Eu₃GdAl₈ intermetallic (R3m, no. 160); r2SCAN; europium 5d density of states at the Fermi energy per eV per europium atom: 0.53; europium 4f density of states at the Fermi energy per eV per europium atom: 0.72; gadolinium 5d density of states at the Fermi energy per eV per gadolinium atom: 0.62; gadolinium 4f density of states at the Fermi energy per eV per gadolinium atom: 0.033; aluminum 3p density of states at the Fermi energy per eV per aluminum atom: 0.25
Ba₂In₃Ge (barium indium germanide) (Cm, no. 8); r2SCAN; barium 5d density of states at the Fermi energy per eV per barium atom: 0.39; indium 5s density of states at the Fermi energy per eV per indium atom: 0.030; indium 5p density of states at the Fermi energy per eV per indium atom: 0.31; germanium 4s density of states at the Fermi energy per eV per germanium atom: 0.035; germanium 4p density of states at the Fermi energy per eV per germanium atom: 0.39
Ti₃InN (titanium indium nitride) (Cmcm, no. 63); r2SCAN; titanium 3d density of states at the Fermi energy per eV per titanium atom: 0.98; indium 5s density of states at the Fermi energy per eV per indium atom: 0.019; indium 5p density of states at the Fermi energy per eV per indium atom: 0.17; nitrogen 2p density of states at the Fermi energy per eV per nitrogen atom: 0.032
LaMnIrSi₂ (lanthanum manganese iridium silicide) (I4̄m2, no. 119); r2SCAN; lanthanum 5d density of states at the Fermi energy per eV per lanthanum atom: 0.37; lanthanum 4f density of states at the Fermi energy per eV per lanthanum atom: 0.060; manganese 3d density of states at the Fermi energy per eV per manganese atom: 0.43; iridium 5d density of states at the Fermi energy per eV per iridium atom: 0.37; silicon 3p density of states at the Fermi energy per eV per silicon atom: 0.18
SrMg₅Si₃ (strontium magnesium silicide) (Cmcm, no. 63); r2SCAN; strontium 4d density of states at the Fermi energy per eV per strontium atom: 0.024; silicon 3p density of states at the Fermi energy per eV per silicon atom: 0.078
TaNb₆Sb (tantalum niobium antimonide) (Pm3̄, no. 200); r2SCAN; tantalum 5d density of states at the Fermi energy per eV per tantalum atom: 0.41; niobium 4d density of states at the Fermi energy per eV per niobium atom: 0.45; antimony 5s density of states at the Fermi energy per eV per antimony atom: 0.007; antimony 5p density of states at the Fermi energy per eV per antimony atom: 0.022
La₂RhCu₃Sb₄ (lanthanum rhodium copper antimonide) (P4̄m2, no. 115); r2SCAN; lanthanum 5d density of states at the Fermi energy per eV per lanthanum atom: 0.59; lanthanum 4f density of states at the Fermi energy per eV per lanthanum atom: 0.15; rhodium 4d density of states at the Fermi energy per eV per rhodium atom: 0.84; copper 3d density of states at the Fermi energy per eV per copper atom: 0.12; antimony 5s density of states at the Fermi energy per eV per antimony atom: 0.039; antimony 5p density of states at the Fermi energy per eV per antimony atom: 0.41
ZrNiIr2 (P4/mmm); r2SCAN; zirconium 4d density of states at the Fermi energy per eV per zirconium atom: 0.18; nickel 3d density of states at the Fermi energy per eV per nickel atom: 0.76; iridium 5d density of states at the Fermi energy per eV per iridium atom: 0.81